When ZnSnF6 in Fm-3m is calculated with DFT (PBEsol), the frequency of the lowest Γ-point optical mode (negative values denote imaginary frequencies) is -57.77 1/cm, the mean high-frequency relative permittivity is 2.202, the direction-averaged n(0) is 1.484 and the optical birefringence (extraordinary minus ordinary) is 0.000.
We ran r²SCAN+D3(BJ) on Ar in Pm-3n (at 3 GPa) (remark: doubtful: two programs disagree under rVV10) and found that its frequency of the lowest Γ-point optical mode (negative values denote imaginary frequencies) is 46.17 1/cm.
When NbIrPb in F-43m is calculated with hybrid DFT (HSE06), the frequency of the lowest Γ-point optical mode (negative values denote imaginary frequencies) is 162.7 1/cm.
We ran DFT (r2SCAN) on LaNiCu2 in R3m and found that its frequency of the lowest Γ-point optical mode (negative values denote imaginary frequencies) is 62.07 1/cm.
When Ca4PbTe5 in I4/mmm (+5.4% shear strain between [100] and [001]) is calculated with DFT (PBEsol), the frequency of the lowest Γ-point optical mode (negative values denote imaginary frequencies) is 26.63 1/cm.
We ran DFT (r2SCAN) on IrPdCuGa in F-43m (+2% biaxial strain in the (001) plane, other dimensions held) and found that its frequency of the lowest Γ-point optical mode (negative values denote imaginary frequencies) is 127.7 1/cm.
When In5NP4 in R3m (+1.5% [0001] uniaxial strain) is calculated with SevenNet-0 (machine-learned potential), the frequency of the lowest Γ-point optical mode (negative values denote imaginary frequencies) is 34.25 1/cm.
When CuBTeSe in Cc is calculated with PBE0, the frequency of the lowest Γ-point optical mode (negative values denote imaginary frequencies) is 71.54 1/cm.
We ran DFT (PBEsol) on NaBaAs in P4/nmm and found that its frequency of the lowest Γ-point optical mode (negative values denote imaginary frequencies) is 62.73 1/cm, its direction-averaged lattice contribution to the thermal conductivity at 300 K is 1.910 W/m·K, its phonon thermal conductivity perpendicular to the c-axis at 300 K is 2.119 W/m·K and its average κ_L at 300 K (isotopically pure) is 1.913 W/m·K.
We ran DFT (r2SCAN) on CsCl-type MnRh ((110) biaxial strain, ε_∥ = +2.4%, ε_⊥ = 0) and found that its frequency of the lowest Γ-point optical mode (negative values denote imaginary frequencies) is 203.8 1/cm.
When Ge7Si in Cm (+6.75% shear strain between [100] and [010]) is calculated with GFN1-xTB (tight binding), the frequency of the lowest Γ-point optical mode (negative values denote imaginary frequencies) is 51.06 1/cm.
When Ag2Ga2SeSTe2 in P1 is calculated with SevenNet-0 (machine-learned potential), the frequency of the lowest Γ-point optical mode (negative values denote imaginary frequencies) is 29.80 1/cm.
We ran PBE0 on Mg6SeTe5 in R3 (biaxial ε_∥ = +3%, (10-10) plane) and found that its frequency of the lowest Γ-point optical mode (negative values denote imaginary frequencies) is 44.48 1/cm.
We ran DFT (PBEsol) on W2TiSi2C5 in R3m and found that its frequency of the lowest Γ-point optical mode (negative values denote imaginary frequencies) is 45.83 1/cm.
We ran DFT (r2SCAN) on V2Pd5Rh in I4/mmm (remark: doubtful) and found that its frequency of the lowest Γ-point optical mode (negative values denote imaginary frequencies) is 30.14 1/cm.
When Ti2Pt3 in C2/m is calculated with EAM (force field), the frequency of the lowest Γ-point optical mode (negative values denote imaginary frequencies) is 92.86 1/cm.
We ran DFT (r2SCAN) on Mn in R-3m (biaxial ε_∥ = -1%, (0001) plane) and found that its frequency of the lowest Γ-point optical mode (negative values denote imaginary frequencies) is 125.3 1/cm.
We ran PET-OMAD-S (machine-learned potential) on PtCuS2 in Pmna and found that its frequency of the lowest Γ-point optical mode (negative values denote imaginary frequencies) is -33.86 1/cm.
We ran PET-OMat-S (machine-learned potential) on Zn4SSeTe2 in Cm (-3% [010] uniaxial strain) and found that its frequency of the lowest Γ-point optical mode (negative values denote imaginary frequencies) is 36.31 1/cm.
When VRh in P4/mmm is calculated with PET-OMat-S (machine-learned potential), the frequency of the lowest Γ-point optical mode (negative values denote imaginary frequencies) is 160.1 1/cm.
We ran DFT (PBEsol) on CoZnSi in P2_1/m and found that its frequency of the lowest Γ-point optical mode (negative values denote imaginary frequencies) is 110.4 1/cm.
We ran r²SCAN+D3(BJ) on PdO2 in P6_3mc (biaxial ε_∥ = +0.5%, (0001) plane) and found that its frequency of the lowest Γ-point optical mode (negative values denote imaginary frequencies) is 43.00 1/cm, its direction-averaged lattice contribution to the thermal conductivity at 300 K is 197.2 W/m·K, its phonon thermal conductivity perpendicular to the c-axis at 300 K is 293.7 W/m·K, its κ_L along the c axis at 300 K is 4.327 W/m·K and its average κ_L at 300 K (isotopically pure) is 241.5 W/m·K.
We ran N12 on As2O2Se in I4/mmm and found that its frequency of the lowest Γ-point optical mode (negative values denote imaginary frequencies) is -213.7 1/cm.
We ran DFT (PBEsol) on In4GaAs5 in Imm2 and found that its frequency of the lowest Γ-point optical mode (negative values denote imaginary frequencies) is 44.47 1/cm.
When ZnCdO2 in P4/mmm (+1.2% [001] uniaxial strain) is calculated with DFT (PBEsol), the frequency of the lowest Γ-point optical mode (negative values denote imaginary frequencies) is -119.6 1/cm.
We ran PET-OMat-S (machine-learned potential) on ZrTaMo2Ge2 in P4mm and found that its frequency of the lowest Γ-point optical mode (negative values denote imaginary frequencies) is 83.45 1/cm.
When SeTe2 in P1 is calculated with r²SCAN+D3(BJ), the frequency of the lowest Γ-point optical mode (negative values denote imaginary frequencies) is 46.63 1/cm.
When HfTiLi2 in P4mm is calculated with DFT (PBEsol), the frequency of the lowest Γ-point optical mode (negative values denote imaginary frequencies) is 153.4 1/cm, the ab-plane electron-phonon resistivity at 300 K is 41.96 uOhm cm, the phonon contribution to the c-axis resistivity at 300 K is 40.38 uOhm cm, the electron-phonon coupling constant λ is 0.378 and the electron mean free path (EMFP) at 300 K is 4.888 nm.
When MgSc2Ru in P4/mmm is calculated with hybrid DFT (HSE06), the frequency of the lowest Γ-point optical mode (negative values denote imaginary frequencies) is 144.4 1/cm.
When ZrTiZn4 in F-43m (biaxial ε_∥ = +2.25%, (001) plane) is calculated with PET-OMat-S (machine-learned potential), the frequency of the lowest Γ-point optical mode (negative values denote imaginary frequencies) is 88.51 1/cm.
We ran PET-OMAD-S (machine-learned potential) on LaAuGa2 in R-3m and found that its frequency of the lowest Γ-point optical mode (negative values denote imaginary frequencies) is 24.29 1/cm.
When CdInGaTe2S2 in P1 is calculated with DFT (PBEsol), the frequency of the lowest Γ-point optical mode (negative values denote imaginary frequencies) is 55.91 1/cm.